DFT results

crystal & case & theory & remark & result \\
\hline
hydroxylated monoclinic HfO2(-111), with 2.3 terminal OH and 2.3 bridging OH per nm² & surface O atom (bonded to 3 Hf, and to Sn of the adsorbate; 1.1 Å below the adsorbate-free surface's top heavy atom) beside reacted Sn(NMe2)4 (turned into C8H25N4Sn (with H from the slab, on Hf and O)), coverage 0.76 per nm² & PBEsol ΔSCF on r2SCAN+rVV10 geometries & its lab check passed, but had no case like this; other products may be lower & O 1s binding energy (referenced to the vacuum level of the adsorbate-free surface, calibrated to one measured line) 535.36 eV; ΔE$_{B}$(O 1s) relative to the substrate line 0.01 eV \\
V_Si near the SiO$_{2}$/Si(110) interface & d = 6.7 Å into Si from interface 1, 4 bonded Si neighbours & TASK & one site in one model; the same calculation in HSE06 missed its lab check & energy of the 0/-1 charge transition level above the valence-band maximum of silicon 0.62 eV \\
c-BN & $\mathrm{Cl_{i}}$ defect & r2SCAN with HSE06 band edges & a lower state may be missing; not converged with the cell's size; the host's gap may be too narrow & (0/-) thermodynamic transition level above the valence band edge 4.63 eV; (0/-) thermodynamic transition level below the conduction band edge 1.16 eV \\
a free-standing (0001) film of 6 cation layers cut from wurtzite (P63mc) AlN & 2×2 cell, with 3 × (NH2⁻ added on the positive face and H⁺ added on the negative face) per 33 Å² cell & HSE06 on r2SCAN+rVV10 geometries & not checked against measurements; sensitive to the arrangement of H & vacuum level on the side the polarization points toward minus that on the opposite side 1.59 eV \\
AlBr2 adsorbed on Al-terminated γ-TiAl(110) & - & rev-vdW-DF2 & - & minimum adsorbate–surface Al–Ti distance 2.57 angstrom; nearest-neighbour distance from adsorbate Al to surface Al 2.84 angstrom; minimum adsorbate–surface Br–Al distance 2.79 angstrom; adsorbate Al–Br bond length 2.42 angstrom \\
a-Si$_{3}$N$_{4}$ slab terminated by NH$_{2}$ (4.3 nm⁻²) and NH (4.3 nm⁻²) & (cyclopentadienyl)tris(dimethylamido)hafnium adsorbed on a full inhibitor layer of methanesulfonic acid (bound by MeSO3H + NH2* → CH3SO3* + NH3; 3.4 per nm²), less one molecule per cell,, 1.16 nm² supercell & transition-state theory on rev-vdW-DF2//r2SCAN+rVV10 & not checked against measurements; one patch of a glass that a learned potential made; the slab has a lower form; with estimated vibrations & Arrhenius parameter E$_{a}$ of molecular desorption at 250 °C 0.74 eV; log10 of the molecular desorption rate constant in s⁻¹ at 150 °C 10.2; log10 of the molecular desorption rate constant in s⁻¹ at 250 °C 11.9; log10 of the molecular desorption rate constant in s⁻¹ at 350 °C 13.1 \\
OH-terminated GaN(0001) with H$_{2}$O replacing OH on one in four of the top Ga atoms & Mo atom (in ClMoO2; bonded to 2 O and Cl, and to 3 O of the surface) of the adsorbed product of the step O-H* + MoO2Cl2 → O-MoO2Cl* + HCl, 0.95 nm⁻² coverage & r2SCAN ΔSCF on r2SCAN+rVV10 geometries & its lab check passed, but had no case like this; the slab has an unscreened polarization field; the surface is metastable, as it has a lower form; the slab's own field lowers the top's lines by roughly 0.2 eV against the substrate's; its calibration, in a metal, may not carry over; the product may have lower forms; less sure, as electrons probably drifted into a level that the hole pulls down; functionals disagree widely; less sure for a transition metal in a compound & Mo 3d5/2 binding energy (referenced to the vacuum level of the adsorbate-free surface, calibrated to one measured line) 236.81 eV \\
corundum (Al$_{2}$O$_{3}$) & $\mathrm{Fe_{i}}$ defect, charge 0, spin 1, about S6 symmetry, nucleus: O with 4 Al at 1.85 to 2.05 Å and 1 Fe at 2.13 Å, 2.13 Å from the atom with the most spin, mean of 6 alike & r2SCAN on HSE06 geometries & in a test radical the isotropic part was over 25% off the all-electron value & a$_{iso}$(¹⁷O) -19.8 MHz; ¹⁷O anisotropic hfi parameter (A∥ − a)/2 -3.19 MHz \\
amorphous Si2N2O & one N2 molecule & transition-state theory on r2SCAN+rVV10 & not checked against measurements; a learned potential made the glass; for the intact gas, which may also react with the glass; uncertain by an order of magnitude or more; a real film may be far more permeable & log10 of the permeation coefficient in mol/(m·s·Pa) (low-pressure limit, 25 °C, median of 5 cells) -90.7; log10 of the permeation coefficient in mol/(m·s·Pa) (low-pressure limit, 200 °C, median of 5 cells) -62.9; log10 of the permeation coefficient in mol/(m·s·Pa) (low-pressure limit, 400 °C, median of 5 cells) -48.7; log10 of the permeation coefficient in mol/(m·s·Pa) (low-pressure limit, 900 °C, median of 5 cells) -34.3 \\
amorphous In-Ga-Zn-O (In:Ga:Zn = 1:1:4) & In atom (bonded to 6 O; 3.86 Å from the defect) at interstitial H (charge -1; as H on metal; nearest metals In at 1.8 Å, Ga at 2.4 Å, Zn at 2.6 Å, Zn at 2.7 Å and Ga at 3.3 Å) & LAK on r2SCAN geometries & such values missed their lab check, which had only other elements; a learned potential made the glass; usually not the lowest form at this charge & quadrupole coupling constant C_Q of ¹¹⁵In 89 MHz \\
OH-terminated a-WO$_{3}$ (4.1 OH/nm²) as a model for tungsten native oxide & reaction O-H* + MoO2Cl2 → O-MoO2Cl* + HCl, 1.46 nm² supercell & ωB97M-V//r2SCAN+rVV10 & r2SCAN+rVV10 missed its lab check on barriers; a lower path may exist; one patch of a glass that a learned potential made; other bonds change too & activation energy from the adsorbed state 0.62 eV; transition-state level, with the zero of energy at the separated reactants -0.21 eV \\
gaseous Si(NMe2)2(OiPr)⁺ & singlet, cation of: bis(dimethylamido)(isopropoxo)silicon & ωB97X-D3(BJ) & - & ZPVE 7.327 eV \\